[WC] FePt2Mn (space group Pmmm) (remark: not the ground state): density of states within about 0.2 eV of the Fermi level = 1.080 states/eV per atom, mean Fermi velocity = 3.096 10⁵ m/s, spin polarisation near the Fermi level = -4.54 %, largest spin moment on one atom = 3.428 μB
[r²SCAN] Mg2Co2Si (space group P4/mbm): density of states within about 0.2 eV of the Fermi level = 0.639 states/eV per atom, shear modulus (Hill average) = 65.70 GPa, Young's modulus (Hill average) = 166.9 GPa, elastic constant C11 = 223.9 GPa, elastic constant C12 = 137.7 GPa, elastic constant C13 = 49.89 GPa
[GGA-PBEsol] trigonal Ir7Mn2 (space group P-31m, No. 162) (remark: not the ground state): density of states within about 0.2 eV of the Fermi level = 0.991 states/eV per atom, spin polarisation near the Fermi level = 5.16 %, largest spin moment on one atom = 1.651 μB
[r2SCAN+SOC] cubic MgZrCo2 (space group Fm-3m, No. 225): density of states within about 0.2 eV of the Fermi level = 0.294 states/eV per atom
[r2SCAN+rVV10] cubic Sr2FeMoS6 (space group Fm-3m, No. 225) (remark: doubtful): density of states within about 0.2 eV of the Fermi level = 0.438 states/eV per atom, spin polarisation near the Fermi level = -42.09 %, largest spin moment on one atom = 3.440 μB
[TM] cubic NbCo2Pt (space group Fm-3m, No. 225): density of states within about 0.2 eV of the Fermi level = 1.516 states/eV per atom, mean Fermi velocity = 2.375 10⁵ m/s, spin polarisation near the Fermi level = -22.70 %, largest spin moment on one atom = 1.394 μB
[r²SCAN] orthorhombic Nb3CAs (space group Cmcm, No. 63), lattice fixed to that of V3CAs: density of states within about 0.2 eV of the Fermi level = 0.414 states/eV per atom, shear modulus (Hill average) = 156.0 GPa, Young's modulus (Hill average) = 423.2 GPa, Poisson's ratio (Hill average) = 0.356, longitudinal speed of sound in a polycrystal = 8.306 km/s, transverse speed of sound in a polycrystal = 3.923 km/s
[r²SCAN] orthorhombic Hf4CN (space group Cmmm, No. 65): density of states within about 0.2 eV of the Fermi level = 0.407 states/eV per atom
[rVV10] tetragonal Co3Al4 (space group I4/mmm, No. 139), ε_biax = +0.75% in the (001) plane: density of states within about 0.2 eV of the Fermi level = 0.532 states/eV per atom, spin polarisation near the Fermi level = -13.69 %, largest spin moment on one atom = 1.081 μB, magnetocrystalline anisotropy (positive for an easy axis) = -0.096 meV/atom, magnetocrystalline anisotropy per volume (positive for an easy axis) = -1.196 MJ/m³, orbital moment of the most magnetic element = 0.042 μB
[r²SCAN] PbHg4S5 (space group I4/mmm), on the lattice of PbCd4S5: density of states within about 0.2 eV of the Fermi level = 0.241 states/eV per atom
[r²SCAN] SrIrFe (space group Imma): density of states within about 0.2 eV of the Fermi level = 0.730 states/eV per atom, spin polarisation near the Fermi level = -46.84 %, shear modulus (Hill average) = 40.58 GPa, Young's modulus (Hill average) = 107.8 GPa, largest spin moment on one atom = 2.985 μB, Poisson's ratio (Hill average) = 0.329
[GGA-PBEsol] tetragonal Mo3Cr5 (space group P4/mmm, No. 123): density of states within about 0.2 eV of the Fermi level = 0.677 states/eV per atom
[GGA-PBEsol] YSi3 (space group Cmcm), at 2 GPa: density of states within about 0.2 eV of the Fermi level = 0.316 states/eV per atom, shear modulus (Hill average) = 67.22 GPa, Young's modulus (Hill average) = 165.8 GPa, Poisson's ratio (Hill average) = 0.233, longitudinal speed of sound in a polycrystal = 6.962 km/s, transverse speed of sound in a polycrystal = 4.106 km/s
[GGA-PBEsol] PtCuGaZn (space group F-43m), on the lattice of PtCuGaAl: density of states within about 0.2 eV of the Fermi level = 0.281 states/eV per atom, mean Fermi velocity = 11.22 10⁵ m/s
[rMS-RPBEl] tetragonal HfFePd6 (space group P4/mmm, No. 123): density of states within about 0.2 eV of the Fermi level = 0.467 states/eV per atom, spin polarisation near the Fermi level = -14.85 %, largest spin moment on one atom = 3.526 μB
[r²SCAN] tetragonal V6WNb (space group P4/mmm, No. 123): density of states within about 0.2 eV of the Fermi level = 1.581 states/eV per atom